rock salt zinc(II) oxide (space group Fm3̄m, cubic), (110) surface plane, 12.1 Å thin film / PBEsol+D3(BJ) / ionization energy 4.94 eV; vs experimental value: ZnO (P63mc): ionisation energy 7.7 eV (hole-blocking layer, quoted as HOMO level)
WMoGe2Si2 (space group P4mm) / PBEsol / density of states within about 0.4 eV of the Fermi level 0.191 states/eV per atom
ReWS3Se (space group P3m1) / PBE+D3(BJ) / spin polarisation near the Fermi level 19.72 % / largest spin moment on one atom 0.313 μB
hexagonal Laves phase Al₂Hf / PBEsol / density of states within about 0.4 eV of the Fermi level 0.355 states/eV per atom
Fe2SeTe (space group Pmmn), (100) surface, 5.8 Å film / LDA / magnetic moment 0.72 μB per atom
δ′-dititanium nitride (space group I4₁/amd, tetragonal), neutral Hᵢ defect, titanium-rich, 30 atoms/cell / PBEsol (remark: doubtful: it includes the strain energy of another functional's geometry) / formation energy -0.79 eV
hexagonal titanium diboride, neutral Cᵢ defect, calculated in a cell of 24 atoms / PBEsol / density of states within about 0.4 eV of the Fermi level 0.189 states/eV per atom
Ta2CoNiSi2 (space group R3m), neutral Co-on-Ni antisite, 24-atom cell / PBEsol (remark: doubtful) / density of states within about 0.4 eV of the Fermi level 0.408 states/eV per atom